Formula & Case & Functional & Remark & Quadrupole coupling C_Q of ¹⁷O [MHz] & Field-gradient asymmetry η \\
\hline
low-density non-crystalline InGaZnO$_{4}$ (mass density 5.53 g/cm³) & O atom (bonded to 1 In, 1 Ga and 1 Zn; 3.62 Å from the defect) at an O vacancy holding two H (charge 0; as two H on metals; the missing O was bonded to 2 In, 1 Ga and 1 Zn; nearest metals Ga at 1.7 Å, Zn at 2.1 Å, In at 2.5 Å, In at 2.8 Å and Ga at 2.9 Å) & r²SCAN & such values missed their lab check; a learned potential made the glass & 6.00 & 0.56 \\